DFT results

NaBeP [P4/nmm, #129]
functional: r2SCAN+rVV10
shear modulus: 42 GPa
Young's modulus: 100 GPa

ScBeCF [R-3m, #166]
functional: HSE06
calculated band gap: 2.24 eV

AlMoO3 [R3c, #161], temperature: 300
functional: Boltzmann equation in the hybrid HSE06
mean width of the phonons, as a share of their frequency, at 300 K by the Boltzmann equation in HSE06: 1.55 %
share of the lattice thermal conductivity that is tunnelling between modes at 300 K by the Boltzmann equation in HSE06: 3.14 %

BaBe4As3 [P4/mmm, #123]
functional: PBEsol
bulk modulus: 67 GPa

Sb2TeSe2 [Pnma]
functional: HSE06
calculated least direct gap: 1.44 eV

β-silylpotassium
functional: r2SCAN
density: 1.47 g/cm³
energy above competing phases: 40 meV/atom
cohesive energy: 2.69 eV/atom

ZrMo8O26 [P-1, #2]
functional: an optimally tuned hybrid (PBE-based, with a spin-orbit correction)
calculated excess of the least direct gap over the band gap, by the optimally tuned hybrid: 0.00 eV

TiMoRe2 [R3m, #160]
functional: r2SCAN
density: 14.25 g/cm³
cohesive energy: 6.66 eV/atom
states at Fermi level: 0.441 per eV per atom

Na6Cu3Ti2GeO12 [Pc, #7]
functional: r2SCAN+U
shear modulus: 22 GPa
Young's modulus: 61 GPa

HfZr2N4 [C2/m, #12], temperature: 300
functional: Boltzmann equation in r2SCAN
mean lattice thermal conductivity at 300 K by the Boltzmann equation in r2SCAN: 9.31 W/(m K)
lattice thermal conductivity in r2SCAN at 300 K in the worst direction: 5.96 W/(m K)
ratio of the lattice thermal conductivity in r2SCAN at 300 K in the best direction to that in the worst: 2.5
mean width of the phonons, as a share of their frequency, in r2SCAN at 300 K: 2.0 %
share of the lattice thermal conductivity that is tunnelling between modes at 300 K by the Boltzmann equation in r2SCAN: 5.76 %

MgBe2O3 [Imm2, #44]
functional: HSEsol
formation energy: -2.79 eV per atom

SrThV2O8 [P21/c, #14]
functional: r2SCAN+U
shear modulus: 44 GPa
Young's modulus: 115 GPa